Formula; Space group; System; Theory; Remark; Result
Ru at the Mo(110)/TiN(001) coincidence interface; -; 1 solute per 0.84 nm², 12:10 surface unit cell match, twist angle 26.2°, TiN strain -1.9% and -4.1%; GGA-PBEsol; "the same calculation in r2SCAN missed its lab check; an idealized interface, with no sites tried inside the TiN; the fracture surfaces are metastable"; Rice-Wang change in the work of separation per solute atom (negative if embrittling) (solute on the TiN fracture surface) 3.70 eV
gas-phase ligand exchange Ru(C2H5)Cp(CO)2 + AlCl3 → Ru(C2H5)Cl(CO)2 + AlCpCl2; -; -; transition-state theory with Eckart tunneling on r2SCAN-D4//ωB97X-D3(BJ); "not checked against measurements; in ωB97M-V at 300 °C it's limited by the products' separation, so only an upper bound"; "log10 of the rate constant in cm³ molecule⁻¹ s⁻¹ (100 °C, high-pressure limit) -27.5; log10 of the rate constant in cm³ molecule⁻¹ s⁻¹ (200 °C, high-pressure limit) -23.3; log10 of the rate constant in cm³ molecule⁻¹ s⁻¹ (300 °C, high-pressure limit) -20.6; log10 of the rate constant in cm³ molecule⁻¹ s⁻¹ (400 °C, high-pressure limit) -18.8"
amorphous In-Zn oxide (In:Zn = 1:5); -; "Zn atom (bonded to 4 O; 3.87 Å from the defect) at interstitial H (charge -1; as H on metal; nearest metals Zn at 1.6 Å, Zn at 1.7 Å, Zn at 2.4 Å, Zn at 2.6 Å and Zn at 3.1 Å)"; r²SCAN; "not checked against measurements; a learned potential made the glass; usually not the lowest form at this charge; without the cell's charged background, about 0.2 eV higher per unit of positive charge; with the core hole its sign may differ"; "initial-state Zn 1s binding-energy shift (relative to its element's mean in the defect-free film) -0.17 eV; initial-state Zn 1s binding-energy shift (relative to the same atom without the defect) -0.22 eV"
La3Pd4Ge4 (lanthanum palladium germanide); Immm; relaxed using the r2SCAN functional, a the shortest axis and c the longest; r2SCAN + spin-orbit coupling; -; "ballistic conductance per area (across the (001) plane) 0.252 ×10¹⁵ S/m²; ballistic conductance per area (across the (100) plane) 0.511 ×10¹⁵ S/m²; ballistic conductance per area (across the (010) plane) 0.419 ×10¹⁵ S/m²; ballistic conductance per area (across the (110) plane) 0.471 ×10¹⁵ S/m²; ballistic conductance per area (across the (101) plane) 0.509 ×10¹⁵ S/m²; ballistic conductance per area (across the (011) plane) 0.417 ×10¹⁵ S/m²"
MoCl5 on p(2×2)-O/Ru(0001), 0.25 ML O in hcp hollows; -; adsorbed without dissociation, 0.99/nm²; vdW-DF2; "not checked against measurements; at best metastable, as a reacted form is lower in r2SCAN+rVV10"; adsorption energy (negative if bound) -2.62 eV
alpha-quartz SiO2; P3221; B on Si's site next to Mg on Si's site, charge 0, spin 1/2, about C1 symmetry, nucleus: Mg with 4 O at 1.82 to 2.25 Å, part of the defect, 2.12 Å from the atom with the most spin; HSE; the isotropic part lacks core polarization; "principal ²⁵Mg hyperfine value (smallest in size) 1.29 MHz; principal ²⁵Mg hyperfine value (middle in size) 2.01 MHz; principal ²⁵Mg hyperfine value (largest in size) 2.06 MHz"
GaAs (space group F-43m) doped with 8.1×10²⁰ cm⁻³ S occupying 3.7% of the As sublattice; -; without spin-orbit coupling, periodic arrangement of neutral dopant atoms, undoped bulk r2SCAN cell dimensions; TASK on r2SCAN geometries; the same calculation in HSE06 missed its lab check; calculated change in the band gap on doping (between the host-like band edges) -0.154 eV
a-InGaZnO4 (low density, 5.53 g/cc); -; "O atom (bonded to 2 In, 1 Ga and 1 Zn; 3.10 Å from the defect) at an O vacancy (charge 0; the missing O was bonded to 2 In and 1 Ga; nearest metals Ga at 1.2 Å, In at 1.8 Å, In at 2.6 Å, Ga at 3.3 Å and Zn at 3.6 Å)"; LAK on r2SCAN geometries; "such values missed their lab check; a learned potential made the glass"; quadrupole coupling C_Q of ¹⁷O -2.94 MHz
wurtzite-structure Al0.75Sc0.25N with 6.25% cation-site occupancy by silicon and 2.08% charge-compensating metal-site vacancies; -; (0001) film, biaxial strain ε = 0%, one quasi-random cation arrangement in an Al32Sc12Si3N48 cell; GGA-PBEsol; the same calculation in r2SCAN+rVV10 missed its lab check; electromechanical coupling kt² 18.1 %
gaseous Mg(NMe2)(OH); -; name: (dimethylamido)(hydroxo)magnesium; binary-encounter-Bethe (BEB) theory on Hartree-Fock orbitals with an ωB97M-V threshold; not checked against measurements; "total electron-impact ionization cross section at 8 eV 0.0928 Å²; total electron-impact ionization cross section at 10 eV 0.555 Å²; total electron-impact ionization cross section at 12 eV 0.991 Å²; total electron-impact ionization cross section at 15 eV 2.23 Å²; total electron-impact ionization cross section at 20 eV 4.87 Å²; total electron-impact ionization cross section at 30 eV 8.70 Å²"
zinc blende Ge0.5Si0.5; F-43m; Rh_Si; DD-RSH-CAM; -; zero phonon line (electron capture at charge +1) 0.63 eV
amorphous Al2O3 with 7.2 OH per nm²; -; Mo atom (bonded to 4 N) of intact adsorbed Mo(NMe2)4, coverage 0.90 per nm²; r2SCAN on r2SCAN+rVV10 geometries; "one small patch, and a learned potential made the glass; the surface is metastable, as it has a lower form; at best metastable, as a reacted form is lower"; "Bader charge of Mo (ground state) 1.82 e; Bader charge of Mo (with the core hole, counting its charge) 1.62 e; adsorbate's gain of Bader electrons with the core hole (which overstates the charge transfer) 0.12"
4H-silicon carbide; -; W_Si, 4H polytype, charge +1, spin 1/2, on the quasi-cubic site of Si, about Cs symmetry, nucleus: W with 4 C at 1.98 to 2.01 Å, part of the defect and with the most spin; r2SCAN on HSE06 geometries; "transition-metal guests' couplings missed their lab check; the orbital term is left out, and may be large; the isotropic part lacks core polarization; in a test radical the isotropic part was over 25% off the all-electron value"; axial ¹⁸³W hyperfine coupling b (A∥ = a + 2b) 20.0 MHz
dissociative electron attachment to gas-phase AsOBr yielding Br⁻ and AsO; -; -; CCSD(T)//ωB97X-D3(BJ); not checked against measurements; thermochemical threshold energy at 0 K -0.48 eV
gaseous TaCl3(OH); -; name: trichloro(hydroxo)tantalum; ωB97M-V//ωB97X-D3(BJ); -; change in the cation's energy on relaxing from the neutral's geometry -0.78 eV
gas-phase bond fission of TeO2Cl yielding TeOCl + O; -; -; CCSD(T)//ωB97X-D3(BJ); not checked against measurements; bond dissociation energy at 0 K 2.35 eV